First-principles data

Q: What does r2SCAN meta-GGA give for the (V_O + H) complex near the interface of a Hf₀.₅Zr₀.₅O₂/SiO₂ stack on a Si(001) substrate (interface 2 (first one between SiO₂ and Hf₀.₅Zr₀.₅O₂), 0.1 Å into a-Hf₀.₅Zr₀.₅O₂) (remark: one site in one model; the defect moves or rebonds away from this site; includes a wider rearrangement of the stack; a lower structure may be missing; the passivant doesn't stay bonded at the defect; its depth differs with its charge; not checked against measurements)?
A: The binding energy (positive if bound) relative to interstitial H 4.8 Å into the amorphous Hf0.5Zr0.5O2 (Fermi level at the VBM of Si) is 0.16 eV.